Simulation summary

compound; symmetry; case; functional; remark; result
GaSc3N4; I4/mmm, tetragonal; at p = 5 GPa; PBEsol; -; lowest optical phonon at the zone centre (negative if imaginary) 127.3 cm⁻¹
3R-Lu2CCl2; -; at p = 4.5 GPa; rVV10; -; lowest optical phonon at the zone centre (negative if imaginary) 94.88 cm⁻¹
Zn2Ni3Mo; P4/mmm, tetragonal; -; HSE06; -; lowest optical phonon at the zone centre (negative if imaginary) 104.3 cm⁻¹
plumbous oxide (PbO); P63mc, hexagonal; -; rVV10; -; lowest optical phonon at the zone centre (negative if imaginary) 18.87 cm⁻¹
Ag2Au; I4/mmm; +1% biaxial strain in the (001) plane; HSE06; -; lowest optical phonon at the zone centre (negative if imaginary) 77.52 cm⁻¹
Mg4BeS3Te2; R3m, rhombohedral; -; r2SCAN; -; lowest optical phonon at the zone centre (negative if imaginary) 25.22 cm⁻¹
IO2F; Cc; +3% biaxial strain in the (010) plane; r2SCAN+D3(BJ); doubtful: it relaxed to a cell whose proportions differ from the given one's by over 8%; lowest optical phonon at the zone centre (negative if imaginary) 87.80 cm⁻¹
GaHg3Sr; I4mm, tetragonal; -; PBEsol; -; lowest optical phonon at the zone centre (negative if imaginary) 25.00 cm⁻¹
Cd3AsBr2Cl; Pm, monoclinic; -; r2SCAN; -; lowest optical phonon at the zone centre (negative if imaginary) 24.41 cm⁻¹
Ca2Sr6N4Se; R3m, rhombohedral; +1.6% biaxial strain in (0001), no Poisson relaxation; PBEsol; -; lowest optical phonon at the zone centre (negative if imaginary) 59.95 cm⁻¹
InSbS3; Cmc21, orthorhombic; uniaxially strained by +2.4% along [010], zero transverse strain; PET-OMat-S+D3(BJ) (machine-learned potential); -; lowest optical phonon at the zone centre (negative if imaginary) 31.80 cm⁻¹
Cr2V; Fd-3m, cubic; -; r2SCAN; -; lowest optical phonon at the zone centre (negative if imaginary) 215.8 cm⁻¹
ZnPb2HgTe4; C2/m, monoclinic; -; PBEsol; -; lowest optical phonon at the zone centre (negative if imaginary) 31.23 cm⁻¹
gadolinium orthoniobate (GdNbO4); I41/amd, tetragonal; lattice fixed to that of GdVO4; SevenNet-l3i5 (machine-learned potential); -; lowest optical phonon at the zone centre (negative if imaginary) -87.62 cm⁻¹
Zr3HfSc; Cm, monoclinic; -; PBEsol; -; lowest optical phonon at the zone centre (negative if imaginary) 91.58 cm⁻¹
Cd5STe4; I-4; +3.38% shear strain between [001] and [110]; PET-OMat-S (machine-learned potential); -; lowest optical phonon at the zone centre (negative if imaginary) 40.24 cm⁻¹
AgF; P63/mmc; -; HISS; doubtful: it relaxed to a cell whose proportions differ from the given one's by over 8%; lowest optical phonon at the zone centre (negative if imaginary) 64.90 cm⁻¹
MoPtAl2; P4/mmm; -; PET-MAD-S 1.6 (machine-learned potential); doubtful: it relaxed to a cell whose proportions differ from the given one's by over 8%; lowest optical phonon at the zone centre (negative if imaginary) 111.4 cm⁻¹
Nb4TaTiN6; P-6m2, hexagonal; -; PBEsol; -; "lowest optical phonon at the zone centre (negative if imaginary) 84.36 cm⁻¹; resistivity from phonons at 300 K (in the basal plane) 21.91 μΩ cm; resistivity from phonons at 300 K (along c) 27.35 μΩ cm; electron-phonon coupling constant λ 0.222; electrons' mean free path at 300 K 10.49 nm"
AuGeAs2; C2/m; -; HSE06; -; lowest optical phonon at the zone centre (negative if imaginary) -38.14 cm⁻¹
VWSe2Te2; P3m1; -; rVV10; -; lowest optical phonon at the zone centre (negative if imaginary) 21.49 cm⁻¹
SnGe3C2; Cm, monoclinic; -; PBEsol; -; lowest optical phonon at the zone centre (negative if imaginary) 68.85 cm⁻¹
In2CuAgTe4; I-42m, tetragonal; (001)-plane biaxial strain: -2%; r2SCAN; -; lowest optical phonon at the zone centre (negative if imaginary) 36.06 cm⁻¹
GaZnAsO; Pca21, orthorhombic; -; SevenNet-l3i5 (machine-learned potential); -; lowest optical phonon at the zone centre (negative if imaginary) 52.10 cm⁻¹
Bi2LaO4Br; P4/mmm, tetragonal; -; LDA; -; lowest optical phonon at the zone centre (negative if imaginary) 57.21 cm⁻¹
BiInRb2Cl6; R3, rhombohedral; -; r2SCAN; -; "lowest optical phonon at the zone centre (negative if imaginary) 41.57 cm⁻¹; mean electronic relative permittivity 3.575; long-wavelength refractive index (mean over directions) 1.891"
LiGeP; P3m1; -; LDA; -; lowest optical phonon at the zone centre (negative if imaginary) 142.8 cm⁻¹
Al2In2N3As; Cmm2, orthorhombic; at p = 3 GPa; PBEsol; -; lowest optical phonon at the zone centre (negative if imaginary) 85.88 cm⁻¹
ZrLiRbF6; P312, trigonal; lattice fixed to that of CsLiZrF6; r2SCAN; -; "lowest optical phonon at the zone centre (negative if imaginary) 50.17 cm⁻¹; mean electronic relative permittivity 1.875; long-wavelength refractive index (mean over directions) 1.369; birefringence (extraordinary less ordinary index) -0.019"
RuTa2; I4/mmm, tetragonal; -; PBEsol; -; "lowest optical phonon at the zone centre (negative if imaginary) 148.2 cm⁻¹; resistivity from phonons at 300 K (in the basal plane) 45.81 μΩ cm; resistivity from phonons at 300 K (along c) 64.91 μΩ cm; electron-phonon coupling constant λ 1.732; electrons' mean free path at 300 K 2.800 nm"
Zn3Hg2Se4Te; R3m, rhombohedral; at p = 4 GPa; Stillinger-Weber (force field); -; lowest optical phonon at the zone centre (negative if imaginary) 32.69 cm⁻¹
ZnAuBa4; P4/mmm, tetragonal; lattice fixed to that of Ba4CuZn; HSE06; -; lowest optical phonon at the zone centre (negative if imaginary) 20.96 cm⁻¹